According to r2SCAN, CuTa₄P (P4/mcc, No. 124) has a formation energy from the elements of -0.38 eV/atom. According to r2SCAN, In₃AgCa (I4mm, No. 107) has an interband ε2 at 0.5 eV of 18, an interband ε2 at 0.75 eV of 22, an interband ε2 at 1 eV of 22, an interband ε2 at 1.25 eV of 29, an interband ε2 at 1.5 eV of 29 and an interband ε2 at 2 eV of 25. At the r2SCAN+rVV10 level, Sb₂S (P3̄m1, No. 164) shows a shear modulus of 21.4 GPa, a Young's modulus of 53.6 GPa, a Poisson's ratio σ of 0.25, a calculated density of 5.57 g cm⁻³, an inverse volume compressibility of 28.6 GPa and an elastic anisotropy (universal index) of 3.0. At the r2SCAN+rVV10 level, PtS₆Br₂ (P1̄, No. 2) shows a theoretical spin-orbit-corrected direct band-gap energy of 1.53 eV.